Crystal, Case, Theory, Enthalpy of solution of Y substituting for Ta [eV], E_sol(Y_Ta) at the solubility limit [eV], Change in supercell volume on replacing one tantalum atom with yttrium [Å^3]
hexagonal TaSi2, dilute Y solute, r2SCAN, 0.31, 2.24, 11.5